an In2PdSr(001) slab in Cmcm (top layer In, then SrPd) was studied in DFT-r2SCAN, where its vacuum work function equals 4.0 eV. C on O's site next to Sn on Hf's site in monoclinic HfO2 in P21/c was studied in PBE0 (remark: some electrons of C_O–Sn_Hf(-4) may be the host's own), where its (2-/4-) defect level above the top of the valence band equals 5.97 eV.